Calculated properties

| formula | case | theory | remark | result |
|---|---|---|---|---|
| Br atom adsorbed on the Si-terminated Mo₅Si₃(110) surface | - | RPBE//rev-vdW-DF2 | the same calculation in rev-vdW-DF2 missed its lab check | adsorption energy (negative values indicate binding) -2.90 eV; formation energy referenced to gas-phase HBr and H₂ -1.30 eV |
| EtSH adsorbed on chlorinated monoclinic HfO2(-111), with 2.3 terminal Cl and 6.9 bridging Cl per nm² | adsorbed as the whole molecule, 0.76 per square nanometre | RPA+rSE@PBEsol//r2SCAN+rVV10 | not checked against measurements | E_ads (negative for stable adsorption) -0.43 eV |
| C₂H₂ on freestanding 1L-MoS₂ | adsorbed as the whole molecule, 0.72 per square nanometre | rev-vdW-DF2//r2SCAN+rVV10 | not checked against measurements | E_ads (negative for stable adsorption) -0.15 eV |
| EtSH adsorbed on α-cristobalite SiO2(101) with 4.9 single silanols per nm² | adsorbed as the whole molecule, 0.61 per square nanometre | rev-vdW-DF2//r2SCAN+rVV10 | the same calculation in r2SCAN+rVV10 missed its lab check | E_ads (negative for stable adsorption) -0.58 eV |
| TiBr₄ on clean RuAl(110) | adsorbed as the whole molecule, 1.00 per square nanometre | vdW-DF2 | the same calculation in r2SCAN+rVV10 missed its lab check; partly dissociated, with a bond stretched by over 18%; at best metastable, as a reacted form is lower in r2SCAN+rVV10 | E_ads (negative for stable adsorption) -2.03 eV |
| SiCl₄ on clean tetragonal SrTiO₃(001) with an outermost TiO₂ layer | adsorbed as the whole molecule, 0.83 per square nanometre | r2SCAN+rVV10 | not checked against measurements; the real surface's reconstruction is left out; at best metastable, as a reacted form is lower in r2SCAN+rVV10 | E_ads (negative for stable adsorption) -2.14 eV |
| BCl₃/α-MoO₃(010) (clean surface) | adsorbed as the whole molecule, 0.77 per square nanometre | RPBE-D3//r2SCAN+rVV10 | not checked against measurements | E_ads (negative for stable adsorption) -0.26 eV |
| NH3 adsorbed on graphite(0001) | coverage 0.77 per nm², intact | RPA@PBEsol//r2SCAN+rVV10 | - | E_ads (negative for stable adsorption) -0.09 eV |
| SnCl₄ adsorbed at the bare (101) facet of anatase-phase TiO₂ | adsorbed as the whole molecule, 0.86 per square nanometre | r2SCAN+rVV10 | not checked against measurements | E_ads (negative for stable adsorption) -1.60 eV |
| MoOBr₃ on β-Mo₂N(001) with both Mo and N atoms in the terminating layer | - | optB88-vdW//rev-vdW-DF2 | the same calculation in rev-vdW-DF2 missed its lab check | adsorption energy (negative values indicate binding) -5.65 eV; formation energy referenced to solid Mo and gas-phase HBr, H₂O and H₂ -6.68 eV |
| Ru(EtCp)2 adsorbed on hydroxylated rutile SnO2(110), with 4.7 terminal OH and 4.7 bridging OH per nm² | adsorbed as the whole molecule, 0.78 per square nanometre | r2SCAN+rVV10 | not checked against measurements; the gap nearly closes, so it's sensitive to the cell and method; depends on the slab's thickness | E_ads (negative for stable adsorption) -0.85 eV |
| Hf(NEtMe)4 adsorbed on Mo(110), with half a layer of O in threefold hollows (2×1) | coverage 0.55 per nm², intact | r2SCAN+rVV10 | not checked against measurements; at best metastable, as a reacted form is lower in r2SCAN+rVV10 | E_ads (negative for stable adsorption) -2.36 eV |